First-principles data

wurtzite gallium nitride (P6₃mc, no. 186), substitutional Sr impurity at the Ga site, charge +1, spin 1, about Cs symmetry, nucleus: N with 3 Ga at 1.96 to 1.99 Å and 1 Sr at 2.34 Å, with the most spin, mean of 2 alike; HSE06 hybrid DFT; net p spin on the atom (in its PAW sphere): 0.519 electrons
wurtzite AlN (P63mc), Ca on Al's site, charge +1, spin 1, about Cs symmetry, nucleus: N with 4 Al at 1.86 to 1.91 Å, 2.8 Å from the atom with the most spin, mean of 2 alike; HSE06 hybrid DFT; net p spin on the atom (in its PAW sphere): 0.044 electrons
alpha-Al2O3 (R-3c), Au on Al's site, charge 0, spin 1, about C3 symmetry, nucleus: O with 3 Al at 1.82 to 1.95 Å and 1 Au at 2.06 Å, 2.06 Å from the atom with the most spin, mean of 3 alike; HSE06 hybrid DFT; net p spin on the atom (in its PAW sphere): 0.138 electrons
baddeleyite-type hafnium oxide, defect pair of a substitutional Ba impurity at the Hf site and a substitutional N impurity at the O site, charge +2, spin 1/2, on the O site with 3 Hf at a mean 2.08 Å, about C1 symmetry, nucleus: N with 2 O at 1.34 to 1.36 Å, 2 Hf at 2.26 to 2.67 Å and 1 Ba at 2.85 Å, part of the defect and with the most spin; HSE06 hybrid DFT; net p spin on the atom (in its PAW sphere): 0.457 electrons
alpha-quartz silica (P3₂21, no. 154), defect pair of a substitutional Mg impurity at the Si site and a substitutional S impurity at the O site, charge +1, spin 1/2, about C1 symmetry, nucleus: O with 1 Si at 1.57 Å and 1 Mg at 1.84 Å, 3.06 Å from the atom with the most spin; HSE06 hybrid DFT (remark: this charge is never the stable one); net p spin on the atom (in its PAW sphere): 0.006 electrons
HfZrO4 (Pc), F on O's site next to Ga on Hf's site, polar orthorhombic phase, Hf and Zr in alternate (001) planes, charge -1, spin 1/2, on the O site with 2 Hf and 1 Zr at a mean 2.11 Å, about C1 symmetry, nucleus: O with 1 Ga at 1.98 Å, 2 Zr at 2.15 to 2.21 Å and 1 Hf at 2.21 Å, 1.98 Å from the atom with the most spin; HSE06 hybrid DFT (remark: this charge is never the stable one); net p spin on the atom (in its PAW sphere): 0.036 electrons
hafnon (hafnium silicate), defect pair of a Si-on-Hf antisite defect and an O monovacancy, charge -1, spin 1/2, about C1 symmetry, nucleus: O with 1 Si at 1.61 Å and 1 Hf at 2.02 Å, 2.54 Å from the atom with the most spin; HSE06 hybrid DFT; net p spin on the atom (in its PAW sphere): 0.024 electrons
cubic Y2O3 (Ia-3), Zr on Y's site next to interstitial H, charge -1, spin 1/2, on the Y site with 6 O at a mean 2.28 Å, about C1 symmetry, nucleus: O with 1 Zr at 2.18 Å and 3 Y at 2.25 to 2.30 Å, 2.18 Å from the atom with the most spin; HSE06 hybrid DFT; net p spin on the atom (in its PAW sphere): 0.012 electrons